Calculated properties

amorphous 5:1:3 indium-gallium-zinc oxide (undefected) was studied in DFT (r2SCAN) (remark: such values missed their lab check, which had only other elements; a learned potential made the glass), where its ¹¹⁵In NMR quadrupolar coupling C_Q (mean absolute value, averaged over 4 melt-quench models) equals 195 MHz, its lower end of the range of mean ¹¹⁵In C_Q magnitudes across 4 quenched samples equals 178 MHz, its mean absolute ¹¹⁵In quadrupolar coupling constant C_Q (maximum of 4 quenched samples) equals 207 MHz and its scatter (1σ) of the mean size of the quadrupole coupling C_Q of ¹¹⁵In (over 4 quenched samples) equals 12 MHz.
Within r2SCAN with semicore states, the 24 In atoms in amorphous InGaZnO4 of low density (5.53 g/cm³) (defect-free, quenched sample 6) (remark: such values missed their lab check, which had only other elements; a learned potential made the glass) is found to have an absolute indium-115 quadrupolar coupling C_Q averaged over all indium atoms of 216 MHz, a mean absolute value of C_Q (e²qQ/h) for ¹¹⁵In in the 3 InO4 polyhedra of 181 MHz, a mean absolute value of C_Q (e²qQ/h) for ¹¹⁵In in the 11 InO5 polyhedra of 229 MHz and a mean absolute value of C_Q (e²qQ/h) for ¹¹⁵In in the 10 InO6 polyhedra of 212 MHz.
The 28 In atoms in amorphous 2:2:1 indium-gallium-zinc oxide (defect-free, melt-quenched sample 2) was studied in HSE06 on r2SCAN geometries (remark: such values missed their lab check, which had only other elements; a learned potential made the glass), where its absolute indium-115 quadrupolar coupling C_Q averaged over all indium atoms equals 218 MHz, its mean absolute value of C_Q (e²qQ/h) for ¹¹⁵In in the 14 InO5 polyhedra equals 223 MHz and its mean absolute value of C_Q (e²qQ/h) for ¹¹⁵In in the 11 InO6 polyhedra equals 199 MHz.
Within DFT (r2SCAN), the 24 In atoms in amorphous 2:3:1 indium-gallium-zinc oxide (defect-free, melt-quenched sample 2) (remark: such values missed their lab check, which had only other elements; a learned potential made the glass) is found to have an absolute indium-115 quadrupolar coupling C_Q averaged over all indium atoms of 191 MHz, a mean absolute value of C_Q (e²qQ/h) for ¹¹⁵In in the 9 InO5 polyhedra of 190 MHz and a mean absolute value of C_Q (e²qQ/h) for ¹¹⁵In in the 14 InO6 polyhedra of 191 MHz.
Within HSE06 on r2SCAN geometries, amorphous 5:1:6 indium-gallium-zinc oxide (undefected) (remark: such values missed their lab check, which had only other elements; a learned potential made the glass) is found to have a ¹¹⁵In NMR quadrupolar coupling C_Q (mean absolute value, averaged over 4 melt-quench models) of 209 MHz, a lower end of the range of mean ¹¹⁵In C_Q magnitudes across 4 quenched samples of 193 MHz, a mean absolute ¹¹⁵In quadrupolar coupling constant C_Q (maximum of 4 quenched samples) of 232 MHz and a scatter (1σ) of the mean size of the quadrupole coupling C_Q of ¹¹⁵In (over 4 quenched samples) of 18 MHz.
Within HSE06 on r2SCAN geometries, amorphous 2:1:1 indium-gallium-zinc oxide (undefected) (remark: such values missed their lab check, which had only other elements; a learned potential made the glass) is found to have a ¹¹⁵In NMR quadrupolar coupling C_Q (mean absolute value, averaged over 7 melt-quench models) of 210 MHz, a lower end of the range of mean ¹¹⁵In C_Q magnitudes across 7 quenched samples of 194 MHz, a mean absolute ¹¹⁵In quadrupolar coupling constant C_Q (maximum of 7 quenched samples) of 220 MHz and a scatter (1σ) of the mean size of the quadrupole coupling C_Q of ¹¹⁵In (over 7 quenched samples) of 9 MHz.
The 32 In atoms in amorphous In-Ga-Zn oxide (In:Ga:Zn = 4:2:3) (defect-free, quenched sample 3) was studied in r2SCAN with semicore states (remark: such values missed their lab check, which had only other elements; a learned potential made the glass), where its absolute indium-115 quadrupolar coupling C_Q averaged over all indium atoms equals 219 MHz, its mean absolute value of C_Q (e²qQ/h) for ¹¹⁵In in the 3 InO4 polyhedra equals 293 MHz, its mean absolute value of C_Q (e²qQ/h) for ¹¹⁵In in the 14 InO5 polyhedra equals 232 MHz and its mean absolute value of C_Q (e²qQ/h) for ¹¹⁵In in the 14 InO6 polyhedra equals 196 MHz.
Within HSE06 on r2SCAN geometries, the 24 In atoms in amorphous In-Zn oxide (In:Zn = 1:2) (defect-free, quenched sample 1) (remark: such values missed their lab check, which had only other elements; a learned potential made the glass) is found to have an absolute indium-115 quadrupolar coupling C_Q averaged over all indium atoms of 216 MHz, a mean absolute value of C_Q (e²qQ/h) for ¹¹⁵In in the 13 InO5 polyhedra of 222 MHz and a mean absolute value of C_Q (e²qQ/h) for ¹¹⁵In in the 11 InO6 polyhedra of 209 MHz.